Simulation summary

Calculations on a neutral Mg vacancy (V_Mg) in magnesium germanium phosphide (MgGeP2) (space group P-4m2) (32-atom cell, μi = μi(pure element)) with SCAN (remark: doubtful: it includes the strain energy of another functional's geometry) yield a defect formation enthalpy ΔHf of 3.47 eV.